the Nb4TaC4(1 0 1) surface in No. 87 (Nb-terminated, with C and Nb beneath) was studied in r2SCAN, where its directionally averaged tensile surface stress equals 0.2 N/m. A nitrogen-for-tellurium substitution in CdAg2GeTe2Se2 in No. 5 was studied in r2SCAN+rVV10 with HSE06 band edges, where its (0/−1) charge transition level above the VBM equals 0.05 eV and its (0/−1) charge transition level below the CBM equals 0.74 eV. the Ga2Rh4FeY(1 0 0) surface in No. 123 (FeRh2Ga-terminated, with YRh2Ga beneath) was studied in r2SCAN, where its workfunction equals 4.57 eV. the Cu2BiAgF8(0 0 1) surface in No. 97 (terminated by a half layer of Cu, with 4 F beneath, from the bulk band edges) was studied in HSE06, where its electron affinity χ equals 3.96 eV. The neutral silver vacancy in AgBaAs in No. 194 (in the silver-rich limit) was studied in r2SCAN+rVV10, where its defect formation energy without geometry optimisation equals 0.39 eV. A self-localized electron in Cd3MgO4 in No. 47 was studied in r2SCAN (remark: no self-trapped carrier was found), where its energy gain of the trapped state over the delocalized state equals 0.00 eV. the SrP3(0 0 1) surface in No. 12 (Sr-terminated, with 3 P beneath) was studied in r2SCAN, where its directionally averaged tensile surface stress equals -0.4 N/m. Within r2SCAN+rVV10 with HSE06 band edges, tellurium on the molybdenum site in cadmium telluromolybdate in No. 113 (growth conditions giving the lowest defect formation energy) is found to have a formation energy for E_F in the middle of the band gap of 1.21 eV. A silicon-for-aluminum substitution adjacent to a native oxygen interstitial in alpha-alumina was studied in PBE0, where its binding energy of the complex (positive means attraction) for (Si_{Al}-O_{i})•• formed from Si_{Al}• + O_{i}• equals -0.18 eV, its binding energy of the complex (positive means attraction) for (Si_{Al}-O_{i})• formed from Si_{Al}• + O_{i}× equals 0.30 eV, its binding energy of the complex (positive means attraction) for (Si_{Al}-O_{i})′ formed from Si_{Al}• + O_{i}′′ equals 0.97 eV and its binding energy of the complex (positive means attraction) for (Si_{Al}-O_{i})′′′ formed from Si_{Al}′ + O_{i}′′ equals 0.36 eV. Within r2SCAN with HSE06 band edges, the silicon vacancy in BeAg2SiS4 in No. 82 (remark: further charges may be stable) is found to have a (−2/−3) charge transition level above the VBM of 1.95 eV, a (−2/−3) charge transition level below the CBM of 1.43 eV, a (−3/−4) charge transition level above the VBM of 2.71 eV and a (−3/−4) charge transition level below the CBM of 0.67 eV. Within r2SCAN with HSE06 band edges, the calcium vacancy in calcium selenogallate in No. 70 (crystallographic site 8b, atomic coordinates (0.12, 0.12, 0.62)) is found to have a (+2/0) charge transition level above the VBM of 0.58 eV, a (+2/0) charge transition level below the CBM of 2.46 eV, a (0/−1) charge transition level above the VBM of 0.67 eV, a (0/−1) charge transition level below the CBM of 2.36 eV, a (−1/−2) charge transition level above the VBM of 0.78 eV and a (−1/−2) charge transition level below the CBM of 2.25 eV. A tungsten-for-niobium substitution in ilmenite-type lithium niobate was studied in HSE06 (remark: further charges may be stable), where its (+1/−1) charge transition level above the VBM equals 4.29 eV, its (+1/−1) charge transition level below the CBM equals 1.21 eV, its (−1/−3) charge transition level above the VBM equals 5.00 eV and its (−1/−3) charge transition level below the CBM equals 0.50 eV. Within r2SCAN, the (001) surface of LaPt3Ga4 in P4/mmm (ending in Pt over 2 Ga) is found to have a workfunction of 4.65 eV. W in dilute solid solution in Pd3Te2 in No. 63 was studied in r2SCAN (remark: it replaces Pd; with a chemical potential of -0.27 eV for the replaced atom), where its heat of solution ΔH_sol from the pure element equals 1.73 eV. Within HSE06, the Ga4SbAs3(2 1 0) surface in No. 215 (terminated by a half layer of SbAs, with Ga beneath, from the bulk band edges) is found to have an electron affinity χ of 4.29 eV. Within r2SCAN, the Al5Ni2Zr(1 0 1) surface in No. 139 (Al-terminated, with Al and Ni beneath and, on the other side, Al-terminated, with Ni beneath) is found to have a γ_avg of 1.95 J m-2 and an azimuthally averaged mean surface stress (tensile > 0) of 1.3 N/m. A nitrogen-for-sulfur substitution in AgLaBaSe2S in No. 63 (growth conditions giving the lowest defect formation energy) was studied in r2SCAN+rVV10 with HSE06 band edges, where its formation energy in the +3 charge state with the Fermi level at the valence band maximum equals 4.48 eV, its formation energy in the +1 charge state with the Fermi level at the valence band maximum equals 3.94 eV, its formation energy in the 0 charge state with the Fermi level at the valence band maximum equals 3.82 eV and its formation energy in the -1 charge state with the Fermi level at the valence band maximum equals 4.27 eV. Within r2SCAN with HSE06 band edges, the oxygen vacancy in akimotoite (magnesium metasilicate) is found to have a (+2/+1) charge transition level above the VBM of 3.88 eV, a (+2/+1) charge transition level below the CBM of 4.25 eV, a (+1/0) charge transition level above the VBM of 4.21 eV, a (+1/0) charge transition level below the CBM of 3.92 eV, a (0/−1) charge transition level above the VBM of 7.57 eV and a (0/−1) charge transition level below the CBM of 0.57 eV. the ferric sulfate(0001) surface in No. 148 (Fe-terminated, with 3 O beneath) was studied in r2SCAN+U, where its perpendicular relaxation of the outermost iron atoms away from the slab's central plane equals -1.55 Å. Within r2SCAN, the AlSc3N2(10-11) surface in No. 194 (terminated by Sc (out of ScAlN), with N, Al (out of ScAlN), Sc, Sc, ScN (out of ScAlN) and N beneath) is found to have a workfunction of 3.08 eV. Within HSE06, the (001) surface of MnGa2Se4 in P-42m (ending in half a plane of Mn over 2 Se, from the bulk band edges) is found to have an electron affinity χ of 4.74 eV. Within r2SCAN, the Ti2Si(1 0 1) surface in No. 140 (Ti-terminated, with Si beneath) is found to have a directionally averaged tensile surface stress of 2.0 N/m. Within r2SCAN, the NiLa(1 1 0) surface in No. 63 (La-terminated, with Ni beneath) is found to have a surface energy γ of 1.07 J m-2. Cl on Te's site next to interstitial H in zinc-blende CdTe in F-43m was studied in HSE06, where its (+2/0) charge transition level above the VBM equals 0.61 eV and its (+2/0) charge transition level below the CBM equals 0.91 eV.